DFT results

Compound; Symmetry; Theory; Remark; Result
NiIn2; Fm-3m; BLYP; doubtful; density of states N(E) averaged over approximately EF ± 0.4 eV 0.502 states/eV per atom
CaInPd2; P4/mmm; LDA; -; "density of states N(E) averaged over approximately EF ± 0.4 eV 0.345 states/eV per atom; ΔH_mix relative to CaPd (Pm-3m) and InPd (Pm-3m) -69.66 meV atom⁻¹"